| Crystal | Symmetry | Functional | Result |
|---|---|---|---|
| IrHCl6 | C2/m, No. 12 | r²SCAN+rVV10 | Ir 5d orbital occupancy per atom 6.9; DOS-weighted average of E − EF over occupied Ir 5d states -3.89 eV; H 1s orbital occupancy per atom 0.5; DOS-weighted average of E − EF over occupied H 1s states -6.60 eV; Cl 3p orbital occupancy per atom 5.2; DOS-weighted average of E − EF over occupied Cl 3p states -2.61 eV |
| Y3Pt8Au | R3m, No. 160 | DFT (r2SCAN) | Y 4d orbital occupancy per atom 2.0; DOS-weighted average of E − EF over occupied Y 4d states -3.26 eV; Pt 5d orbital occupancy per atom 9.0; DOS-weighted average of E − EF over occupied Pt 5d states -3.49 eV; Au 5d orbital occupancy per atom 9.7; DOS-weighted average of E − EF over occupied Au 5d states -4.07 eV |
| LaMgNiIn3 | Pmma | DFT (r2SCAN) | In 5s orbital occupancy per atom 1.2; DOS-weighted average of E − EF over occupied In 5s states -6.00 eV; In 5p orbital occupancy per atom 2.4; DOS-weighted average of E − EF over occupied In 5p states -2.96 eV |
| CaCoRuB2 | I-4m2 | DFT (r2SCAN) | Co 3d orbital occupancy per atom 7.9; DOS-weighted average of E − EF over occupied Co 3d states -1.82 eV; Ru 4d orbital occupancy per atom 7.4; DOS-weighted average of E − EF over occupied Ru 4d states -3.29 eV; B 2p orbital occupancy per atom 2.5; DOS-weighted average of E − EF over occupied B 2p states -3.39 eV |
| LaPt2Al3 | P6/mmm, No. 191 | DFT (r2SCAN) | La 5d orbital occupancy per atom 2.2; DOS-weighted average of E − EF over occupied La 5d states -2.49 eV; La 4f orbital occupancy per atom 0.2; DOS-weighted average of E − EF over occupied La 4f states -2.11 eV; Pt 5d orbital occupancy per atom 9.0; DOS-weighted average of E − EF over occupied Pt 5d states -3.71 eV |
| MnTi3(PO4)6 | R3, No. 146 | r²SCAN+U | O 2p orbital occupancy per atom 4.9; DOS-weighted average of E − EF over occupied O 2p states -2.92 eV |
| BaCaCu2Zn2 | P-3m1, No. 164 | DFT (r2SCAN) | Ba 5p orbital occupancy per atom 6.0; DOS-weighted average of E − EF over occupied Ba 5p states -14.03 eV; Cu 3d orbital occupancy per atom 9.9; DOS-weighted average of E − EF over occupied Cu 3d states -2.94 eV; Zn 3d orbital occupancy per atom 10; DOS-weighted average of E − EF over occupied Zn 3d states -7.42 eV |
| Ba2Pd6BiAs | R-3m | DFT (r2SCAN) | Bi 6p orbital occupancy per atom 3.7; DOS-weighted average of E − EF over occupied Bi 6p states -3.22 eV; As 4s orbital occupancy per atom 1.5; DOS-weighted average of E − EF over occupied As 4s states -12.25 eV; As 4p orbital occupancy per atom 3.7; DOS-weighted average of E − EF over occupied As 4p states -4.13 eV |
| YRh3Si7 | R-3c, No. 167 | DFT (r2SCAN) | Y 4d orbital occupancy per atom 2.2; DOS-weighted average of E − EF over occupied Y 4d states -4.02 eV; Rh 4d orbital occupancy per atom 8.3; DOS-weighted average of E − EF over occupied Rh 4d states -4.32 eV; Si 3p orbital occupancy per atom 2.7; DOS-weighted average of E − EF over occupied Si 3p states -5.05 eV |
| Ba2Pt5Au12 | R-3m | DFT (r2SCAN) | Ba 5p orbital occupancy per atom 6.0; DOS-weighted average of E − EF over occupied Ba 5p states -13.24 eV; Pt 5d orbital occupancy per atom 9.2; DOS-weighted average of E − EF over occupied Pt 5d states -2.56 eV; Au 5d orbital occupancy per atom 9.7; DOS-weighted average of E − EF over occupied Au 5d states -4.27 eV |
| HfZr2Co | Pnma, No. 62 | DFT (r2SCAN) | Hf 5d orbital occupancy per atom 3.0; DOS-weighted average of E − EF over occupied Hf 5d states -1.77 eV; Zr 4d orbital occupancy per atom 3.1; DOS-weighted average of E − EF over occupied Zr 4d states -1.78 eV; Co 3d orbital occupancy per atom 7.9; DOS-weighted average of E − EF over occupied Co 3d states -2.16 eV |
| Tl3Sc3USe8 | R-3m, No. 166 | r²SCAN+rVV10 | Tl 6s orbital occupancy per atom 1.9; barycentre of the filled part of the Tl 6s band referenced to the valence band edge Ev -4.94 eV; Tl 6p orbital occupancy per atom 0.9; Sc 3d orbital occupancy per atom 1.6; U 6d orbital occupancy per atom 2.4; U 5f orbital occupancy per atom 2.9 |
| ZnGa4Al | C2/c, No. 15 | DFT (r2SCAN) | Zn 3d orbital occupancy per atom 9.9; DOS-weighted average of E − EF over occupied Zn 3d states -7.82 eV; Ga 4s orbital occupancy per atom 1.2; DOS-weighted average of E − EF over occupied Ga 4s states -5.74 eV; Ga 4p orbital occupancy per atom 2.0; DOS-weighted average of E − EF over occupied Ga 4p states -4.18 eV |
| Sr3Th2PuAs6 | C2/m, No. 12 | r²SCAN+rVV10 | As 4s orbital occupancy per atom 1.6; barycentre of the filled part of the As 4s band referenced to the valence band edge Ev -9.45 eV; As 4p orbital occupancy per atom 4.1; barycentre of the filled part of the As 4p band referenced to the valence band edge Ev -1.41 eV |
| Rb3KAu2Bi2 | Pm, No. 6 | r²SCAN+rVV10 | Bi 6s orbital occupancy per atom 1.8; barycentre of the filled part of the Bi 6s band referenced to the valence band edge Ev -10.11 eV; Bi 6p orbital occupancy per atom 4.3; barycentre of the filled part of the Bi 6p band referenced to the valence band edge Ev -1.26 eV |
| FeNi14Al | Amm2 | DFT (r2SCAN) | Fe 3d orbital occupancy per atom 6.6; DOS-weighted average of E − EF over occupied Fe 3d states -3.48 eV; Ni 3d orbital occupancy per atom 8.8; DOS-weighted average of E − EF over occupied Ni 3d states -2.32 eV; Al 3p orbital occupancy per atom 2.7; DOS-weighted average of E − EF over occupied Al 3p states -4.51 eV |
| KPuIrO6 | Imma, No. 74 | r²SCAN+U | Ir 5d orbital occupancy per atom 6.2; DOS-weighted average of E − EF over occupied Ir 5d states -4.61 eV; O 2p orbital occupancy per atom 4.6; DOS-weighted average of E − EF over occupied O 2p states -3.52 eV |
| Gd2RuPt | P4/mmm, No. 123 | DFT (r2SCAN) | Gd 5d orbital occupancy per atom 2.1; DOS-weighted average of E − EF over occupied Gd 5d states -2.52 eV; Gd 4f orbital occupancy per atom 7.1; DOS-weighted average of E − EF over occupied Gd 4f states -4.84 eV; Ru 4d orbital occupancy per atom 7.4; DOS-weighted average of E − EF over occupied Ru 4d states -1.73 eV |
| Sr5In4 | C2/m, No. 12 | DFT (r2SCAN) | In 5s orbital occupancy per atom 1.5; DOS-weighted average of E − EF over occupied In 5s states -5.12 eV; In 5p orbital occupancy per atom 3.0; DOS-weighted average of E − EF over occupied In 5p states -1.14 eV |
| PbZrBr6 | C2/m, No. 12 | r²SCAN+rVV10 | Pb 6s orbital occupancy per atom 2.0; barycentre of the filled part of the Pb 6s band referenced to the valence band edge Ev -6.51 eV; Pb 6p orbital occupancy per atom 1.3; Zr 4d orbital occupancy per atom 2.5; Br 4p orbital occupancy per atom 5.3; barycentre of the filled part of the Br 4p band referenced to the valence band edge Ev -1.70 eV |
| CsSbO3 | R-3, No. 148 | r²SCAN+rVV10 | Cs 5p orbital occupancy per atom 5.9; barycentre of the filled part of the Cs 5p band referenced to the valence band edge Ev -6.22 eV; Sb 5s orbital occupancy per atom 0.7; barycentre of the filled part of the Sb 5s band referenced to the valence band edge Ev -7.31 eV; Sb 5p orbital occupancy per atom 1.1; barycentre of the filled part of the Sb 5p band referenced to the valence band edge Ev -3.70 eV |
| La5Si3O13 | P6_3/m, No. 176 | DFT (r2SCAN) | La 5d orbital occupancy per atom 1.1; barycentre of the filled part of the La 5d band referenced to the valence band edge Ev -7.36 eV; La 4f orbital occupancy per atom 0.2; barycentre of the filled part of the La 4f band referenced to the valence band edge Ev -5.01 eV; Si 3p orbital occupancy per atom 0.9; barycentre of the filled part of the Si 3p band referenced to the valence band edge Ev -8.94 eV |
| Mg2Pt8Sb | P4/mmm, No. 123 | DFT (r2SCAN) | Pt 5d orbital occupancy per atom 9.1; DOS-weighted average of E − EF over occupied Pt 5d states -3.23 eV; Sb 5s orbital occupancy per atom 1.6; DOS-weighted average of E − EF over occupied Sb 5s states -10.32 eV; Sb 5p orbital occupancy per atom 3.3; DOS-weighted average of E − EF over occupied Sb 5p states -4.52 eV |
| La2PdZn3Al4 | P-4m2 | DFT (r2SCAN) | Zn 3d orbital occupancy per atom 9.9; DOS-weighted average of E − EF over occupied Zn 3d states -7.51 eV; Al 3p orbital occupancy per atom 2.6; DOS-weighted average of E − EF over occupied Al 3p states -2.63 eV |